PBEsol run on α-cristobalite SiO2(101) with 4.9 single silanols per nm², band of the Si-O stretch of OH bonded to Hf and Si (one mode per cell) at the reacting site after the step O-Hf(OMe)3* + H2O → O-Hf(OH)(OMe)2* + MeOH (earlier: Hf(OMe)4 monomer binds at O-H and loses OMe as MeOH), 1.6 nm² cell (remark: the product may have lower forms) finished: average length of the bonds undergoing the stretching vibration = 1.676 Å
r2SCAN+rVV10//rev-vdW-DF2 run on AlI3* dissociation to AlI2* and I* on the Al/Ir-terminated IrAl(110) surface with 15.6 preadsorbed Ir atoms per nm², 1.02 nm² cell (remark: the same calculation in rev-vdW-DF2 missed its lab check on clean surfaces' barriers; a bond is so stretched that an adsorbate may be little more than its pieces; an adsorbed state may be short-lived; it may split as it lands) finished: activation energy from the adsorbed reactant = 0.34 eV
RPBE ΔSCF on r2SCAN+rVV10 geometries run on bare W(110) slab, C atom (in C4H10O2P; bonded to 2 H, C and P) of reacted BuPO3H2 (split into C4H10O2P (on W) and OH (on W)), coverage 0.67 per nm² (remark: not checked against measurements; other products may be lower) finished: core-level C 1s binding-energy shift (relative to C bonded to 2 H, C and P in gaseous BuPO3H2, after adding the adsorbate-free surface's work function) = -1.26 eV
PBEsol + Kubo-Greenwood run on NiAl in Pm-3m, randomly placed Ar atoms on Al sites, 2.8 per 100 lattice sites, or 6% of the Al sites, atoms at rest, averaged over directions (remark: many defects may have changed form on relaxing) finished: residual resistivity ρ0 = 31.0 μΩ cm, specific residual resistivity of the defects ρ0/c = 11 μΩ cm per % of sites
RPBE//rev-vdW-DF2 run on the reaction Rh(CH2CHCH2)(CO)2(g) + 3 O2(g) → Rh(s) + 3 CO2(g) + 2 CO(g) + 5/2 H2(g) (remark: this method missed its lab check, putting depositions too far uphill) finished: ΔE_elec of reaction = -10.39 eV, thermodynamic driving force as ΔG of reaction at 200 °C, each gas at 1 bar = -12.73 eV, thermodynamic driving force as ΔG of reaction at 300 °C, each gas at 1 bar = -13.13 eV, thermodynamic driving force as ΔG of reaction at 400 °C, each gas at 1 bar = -13.53 eV
ωB97M-V//ωB97X-D3(BJ) run on reaction of WBr5 with CH3SH to form W(CH3S)Br4 and HBr in the gas phase (remark: this method missed its lab check on transition metals' reaction enthalpies; strong spin-orbit coupling is left out) finished: ΔHr(T = 298 K) = -22.9 kJ/mol, reaction free energy ΔG at 100 °C and 1 bar = -14.1 kJ/mol, reaction free energy ΔG at 200 °C and 1 bar = -11.9 kJ/mol, reaction free energy ΔG at 300 °C and 1 bar = -9.7 kJ/mol, reaction free energy ΔG at 400 °C and 1 bar = -7.7 kJ/mol
r2SCAN run on h-boron nitride in P6_3/mmc, #194, N monovacancy, net spin 1 μB at charge 0 and 0 μB at charge -1 (remark: such values missed their lab check) finished: reorganization energy in charge state 0, from the optimized geometry of charge state -1 = 0.76 eV, mean number of phonons emitted (Huang–Rhys factor) on relaxing in charge state 0 from the charge -1 geometry = 17, 1D effective phonon energy ħΩ, charge 0, 0/-1 CCD = 39 meV, reorganization energy in charge state -1, from the optimized geometry of charge state 0 = 0.58 eV, mean number of phonons emitted (Huang–Rhys factor) on relaxing in charge state -1 from the charge 0 geometry = 13, 1D effective phonon energy ħΩ, charge -1, 0/-1 CCD = 37 meV
PW6B95-D3(BJ)//ωB97X-D3(BJ) run on gas-phase silylation Ti(CH3)2Cp2 + SiH4 → Ti(SiH3)(CH3)Cp2 + CH4 (remark: not checked against measurements) finished: ΔHr(T = 298 K) = -69.7 kJ/mol
r2SCAN + transition-state theory with r2SCAN vibrations run on Al3Ir in P6_3/mmc, #194, Al_Ir–V_Ir defect complex (remark: this method missed its lab check on diffusion in compounds; its lowest form is Al vacancy plus 2 × Al on Ir's site; a lower path may exist; may depend on the cell's size; may not be converged with the cell's size; the crystal distorts easily, so it may depend on the cell; an unusually large prefactor, for which the harmonic approximation is untested) finished: log10 Dd ∥ c (defect diffusivity in cm²/s, T = 300 °C) = -34.7
RPBE//rev-vdW-DF2 run on O3 adsorbed on a Ru(0001) slab already carrying 3.1 Me-amd per nm², 1.59 nm² cell, Me-amd: N,N'-dimethylacetamidinate (remark: the same calculation in rev-vdW-DF2 missed its lab check on clean surfaces; includes a transfer of charge that depends on the cell, and is probably overstated; an adsorbed state may be short-lived; only a state on top of the layer, and a chemisorbed one may have been missed; it may split as it lands) finished: adsorption energy E_ads (negative = bound) = -1.22 eV
r2SCAN on r2SCAN+rVV10 geometries run on amorphous Ta3N5, reaction Ta-N + NH3 → Ta-NH2 + H-N of one molecule with one Ta-N bond, at one 1.97 Å bond picked for a low transition state, with the attacked Ta bonded to 5 N, and the leaving N to 3 Ta at angles of 100° and 135° to the bond (remark: not checked against measurements; a learned potential made the glass; other bonds change too; the search is unsure in glasses with a metal) finished: ΔE(free molecule + empty glass → pre-reaction complex) = 0.21 eV
PBE0-D3(BJ)/SMD//B3LYP-D4 run on aqueous reaction of the HF2⁻ ion with HfF3–OSi(OH)3 (a molecular model of hafnium silicate) to cleave the Hf–O linkage, 3 further explicit waters, etchant at 1 mol/L, a path on which the metal first binds the new group (remark: this method missed its lab check; in ωB97M-V/SMD it lies below a neighboring minimum, so is no barrier from that side; includes the metal's uptake of water; the metal may hold too few waters; forms with a further bridge, which can be much lower, were left out) finished: G(TS3, H transfer) − G(isolated reactants) at 25 °C = -127.0 kJ/mol
HSE06 run on near-interface N_O plus H in an a-HfO2/a-In3GaZn2O8 stack, 6.4 Å into the amorphous In3GaZn2O8 from interface 1 (remark: one site in one model; the passivant doesn't stay bonded at the defect; its depth differs with its charge) finished: M_tot (spin) for charge state +6 = 0.00 Bohr magnetons
HSE06//r2SCAN+rVV10 run on rearranged form of amorphous Si3N4 with F and NH, after adsorbing 6.9 HF per nm², reaction HF(g) → HF(surface, split or whole), 1.16 nm² cell (remark: not checked against measurements; a rebuilt layer, which a real surface needn't reach; its edge-sharing tetrahedra may be unusually reactive; one patch of a glass that a learned potential made) finished: integral reaction energy at this coverage, averaged from zero coverage = -1.68 eV, mean reaction energy between 5.2 nm⁻² and this coverage = -1.34 eV
PBE0-D3(BJ) on r2SCAN+rVV10 geometries run on In2O3 in non-crystalline form, reaction In-O + H2 → In-H + H-O of one molecule with one In-O bond, at one 2.11 Å bond picked for a low transition state, with the attacked In bonded to 5 O, and the leaving O to 4 In at angles of 105°, 109° and 121° to the bond (remark: the same calculation in r2SCAN+rVV10 missed its lab check on reaction energies; a learned potential made the glass; other bonds change too; the search is unsure in glasses with a metal; reducing the cations instead may be far more favourable; the molecule falls apart with no barrier; the attacked bond doesn't fully break) finished: net reaction energy E_rxn (reference: molecule in vacuum and empty glass matrix, negative values favorable) = -0.40 eV
HSE06 on r2SCAN geometries run on amorphous Ga-Zn oxide (Ga:Zn = 2:1), O atom (bonded to 2 Ga and 1 Zn; 3.42 Å from the defect) at interstitial H (charge +1; as a hydroxyl; nearest metals Ga at 2.3 Å, Zn at 2.6 Å, Zn at 2.6 Å, Ga at 3.0 Å and Zn at 3.3 Å) (remark: such values missed their lab check; a learned potential made the glass) finished: ¹⁷O quadrupolar coupling constant C_Q = 5.89 MHz